DFT results

Crystal	Symmetry	Functional	Cross-section σ at the first sulfur K-edge NEXAFS peak with a full 1s hole [Mb]	S K-edge first-peak energy with a full core hole [eV]	First inflection point of the S K-edge with a full core hole [eV]	Position of the most intense feature in the sulfur K-edge spectrum calculated with a full 1s hole [eV]
SOF2	Pca21	r2SCAN, with a whole hole	0.768	2477.2	2476.6	2477.2